Simulation summary

- clean (110) facet of W, tetrakis(dimethylamido)hafnium adsorbed on a full inhibitor layer of (tert-butyl)(dimethylamino)dimethylsilane (bound by SiMe2(tBu)(NMe2) → SiC8H20N* + ½ H2; 2.0 per nm²), in-plane cell area 1.48 nm², pressure of the gas 10 Pa: transition-state theory on rev-vdW-DF2//r2SCAN+rVV10 (remark: not checked against measurements; with estimated vibrations) lg θeq for molecular adsorption at 250 °C, with no reactions considered -10.1
- O-precovered Mo(110) (θ = 0.5 ML, threefold hollows, 2×1 structure), reaction Ru(EtCp)2 → C14H17Ru* + H* (by C-H scission, on the surface's metal atoms; Ru(EtCp)2 = bis(ethylcyclopentadienyl)ruthenium), 1.12 nm² surface unit cell: optB88-vdW//r2SCAN+rVV10 (remark: not checked against measurements) ΔE_rxn (separated reactants → adsorbed products) -1.15 eV